DFT results

HSE predicts that Be on Ga's site in β-Ga2O3 (C2/m) (charge 0, spin 1/2, on the Ga site with 4 O at a mean 1.84 Å, about Cs symmetry, nucleus: Ga with 6 O at 1.92 to 2.09 Å, 2.09 Å from the atom with the most spin, mean of 2 alike) (remark: the isotropic part lacks core polarization) has an A<sub>iso</sub>(⁶⁹Ga) of -50.9 MHz and an axial hyperfine coupling constant b of ⁶⁹Ga (with A∥ = a + 2b) of -0.89 MHz.
PBEsol on HSE06 geometries gives Mn on Ga's site next to interstitial N in wurtzite GaN (P63mc) (charge -1, spin 2, about Cs symmetry, nucleus: Ga with 4 N at 1.91 to 1.97 Å, 3.26 Å from the atom with the most spin) (remark: the isotropic part lacks core polarization) an A<sub>iso</sub>(⁶⁹Ga) of 11.4 MHz and an axial hyperfine coupling constant b of ⁶⁹Ga (with A∥ = a + 2b) of 0.78 MHz.
r2SCAN on HSE06 geometries predicts that the nitrogen-silicon pair (N<sub>As</sub>–Si<sub>Ga</sub>) in zinc-blende GaAs (F-43m, cubic) (charge 0, spin 1/2, about Cs symmetry, nucleus: Ga with 1 N at 2.16 Å and 3 As at 2.50 to 2.51 Å, 3.34 Å from the atom with the most spin, mean of 2 alike) (remark: this charge is never the stable one; probably depends on the cell's size; the isotropic part lacks core polarization; in a test radical the isotropic part was over 25% off the all-electron value) has an A<sub>iso</sub>(⁶⁹Ga) of 579 MHz and an axial hyperfine coupling constant b of ⁶⁹Ga (with A∥ = a + 2b) of 6.50 MHz.